DFT results

Sc2Te2Se (space group Cc, #9) (+1.5% shear strain between [010] and [001]) was studied in PET-OMat-S (machine-learned potential), where its lowest optical phonon at the zone centre (negative if imaginary) equals 54.66 cm⁻¹. Within GGA-PBEsol, CaLaNiCu (space group Amm2, #38) (-4.5% uniaxial strain along [001]) is found to have a lowest optical phonon at the zone centre (negative if imaginary) of 82.83 cm⁻¹. spinel zinc gallate (space group Fd-3m, #227) was studied in GGA-PBEsol, where its lowest optical phonon at the zone centre (negative if imaginary) equals 127.4 cm⁻¹. CaMgTl2BrCl5 (space group P1) (at 1 GPa) was studied in r2SCAN meta-GGA (remark: doubtful), where its lowest optical phonon at the zone centre (negative if imaginary) equals 26.10 cm⁻¹, its mean electronic relative permittivity equals 3.524 and its long-wavelength refractive index (mean over directions) equals 1.877. Within r2SCAN meta-GGA, Hg4SSeTe2 (space group I-42m, #121) is found to have a lowest optical phonon at the zone centre (negative if imaginary) of 12.68 cm⁻¹. Y2TiRh3 (space group P4/mmm) was studied in PET-OMat-S (machine-learned potential), where its lowest optical phonon at the zone centre (negative if imaginary) equals 60.96 cm⁻¹. BiMoN3 (space group Cmcm, #63) was studied in r2SCAN meta-GGA, where its lowest optical phonon at the zone centre (negative if imaginary) equals 19.65 cm⁻¹. CdCoNiPb (space group F-43m) was studied in HSE06 hybrid DFT, where its lowest optical phonon at the zone centre (negative if imaginary) equals 107.0 cm⁻¹. Within BLYP, MgIrCuGa (space group F-43m) is found to have a lowest optical phonon at the zone centre (negative if imaginary) of 90.65 cm⁻¹. Within HSE06 hybrid DFT, FeB (space group Cmcm) (+2.25% shear strain between [100] and [001]) (remark: doubtful: the cell isn't fully relaxed) is found to have a lowest optical phonon at the zone centre (negative if imaginary) of -398.6 cm⁻¹. La2TlTe (space group Cmcm, #63) was studied in HSE06 hybrid DFT, where its lowest optical phonon at the zone centre (negative if imaginary) equals 34.39 cm⁻¹. Within GGA-PBEsol, Ga3Al2Bi3Sb2 (space group C2, #5) (+1.6% biaxial strain in the (001) plane) is found to have a lowest optical phonon at the zone centre (negative if imaginary) of 49.80 cm⁻¹.